DFT results

Task: estimate the r²SCAN result for TiSnF6 (No. 15) (remark: without LO-TO splitting).
Answer: highest-frequency Γ mode without LO–TO splitting 638 cm-1